Computed values

Calculations on the reaction MoCl5 → MoCl5* (between the inhibitors) at a full inhibitor layer of butanethiol (bound by BuSH → C4H9S* + ½ H2; 6.1 per nm²), less one molecule per cell, on clean tungsten (110) surface (supercell area 1.48 nm², p_gas = 10 Pa) with transition-state theory on rev-vdW-DF2//r2SCAN+rVV10 (remark: not checked against measurements; from a constrained structure, not a true saddle; the inhibitors move aside, over an unknown barrier; the reference layer relaxed to a lower form; the top may be a constrained point on the way into the layer; with estimated vibrations) yield a decadic logarithm of the reverse reaction rate constant, k in s⁻¹, at 400 °C of -8.1 and a log10 of the reaction probability per impingement at T = 400 °C of 0.0.
Calculations on the reaction [C6H6N]* + TiI4 → I* + [C6H6N]TiI3 at a full inhibitor layer of aniline (bound by aniline → C6H6N* + ½ H2; 5.4 per nm²) on bare Cu(111) (1.48 nm² cell, gas at 10 Pa) with transition-state theory on rev-vdW-DF2//r2SCAN+rVV10 (remark: not checked against measurements; a lower path may exist; from a constrained structure, not a true saddle; with estimated vibrations) yield a log10 of the rate constant from the adsorbed state in s⁻¹ at 400 °C of -34.5.
With optB88-vdW//r2SCAN+rVV10, we obtain for the reaction [C11H19O2]* + Mo(CO)6 → [C11H19O2]Mo(CO)5* + CO at a full inhibitor layer of 2,2,6,6-tetramethyl-3,5-heptanedione (enol) (bound by Hthd → C11H19O2* + ½ H2; 1.7 per nm²) on bare TiN(100) (1.78 nm² cell) (remark: not checked against measurements; from a constrained structure, not a true saddle; its electronic state is in doubt) an activation energy Ea referenced to the adsorbed state of 2.44 eV.
With transition-state theory on r2SCAN+rVV10, we obtain for the reaction Hf(NMe2)4 → HfC8H24N4(H)* (in which the surface's O-H bond parts, with what it took from the surface in brackets; Hf(NMe2)4 = tetrakis(dimethylamido)hafnium) at a full inhibitor layer of (dimethylamino)dimethyl(3,3,3-trifluoropropyl)silane (bound by SiMe2(C2H4CF3)(NMe2) + H* → SiC5H10F3* + C2H7N; 1.7 per nm²) on amorphous HfO2 with 6.7 OH per nm² (1.19 nm² cell, gas at 10 Pa) (remark: not checked against measurements; a product has no bond to the surface, and might desorb; one patch of a glass that a learned potential made; the product can fall back, so it assumes a further step that takes 1 s; with estimated vibrations) a log10 of the net rate per site in s⁻¹ at 150 °C, ignoring competing reactions of -19.1, a log10 of the net rate per site in s⁻¹ at 250 °C, ignoring competing reactions of -19.4 and a log10 of the net rate per site in s⁻¹ at 350 °C, ignoring competing reactions of -19.6.
With transition-state theory on optB88-vdW//r2SCAN+rVV10, we obtain for the reaction F* + Hf(MeCp)2Me(OMe) → Me* + Hf(MeCp)2F(OMe) (Hf(MeCp)2Me(OMe) = methoxo(methyl)bis(methylcyclopentadienyl)hafnium) on amorphous SiO2 with 4.1 × 10¹⁴ F atoms/cm² (supercell area 1.45 nm², p_gas = 10 Pa) (remark: r2SCAN+rVV10 missed its lab check on sticking probabilities; a lower path may exist; one patch of a glass that a learned potential made; the adsorbed molecule has a nearly broken bond; the slab has a lower form; with estimated vibrations) a log10 of the rate constant from the adsorbed state in s⁻¹ at 250 °C of 2.0.
With transition-state theory on r2SCAN+rVV10, we obtain for the reaction HfCp(NMe2)3 → Hf(C5H5)(NMe2)2* + NMe2* (HfCp(NMe2)3 = (cyclopentadienyl)tris(dimethylamido)hafnium) at a full inhibitor layer of butyltrihydroxysilane (bound by Si(nBu)(OH)3 → SiC4H11O3* + ½ H2; 5.1 per nm²) on clean ruthenium (0001) surface (supercell area 1.57 nm², p_gas = 10 Pa) (remark: not checked against measurements; a surface atom is drawn up, over an unknown barrier; from a constrained structure, not a true saddle; with estimated vibrations) a log10 of the frequency factor for reaction of the adsorbed molecule in s⁻¹ at 250 °C of 8.4 and a log10 of the rate constant from the adsorbed state in s⁻¹ at 250 °C of -48.1.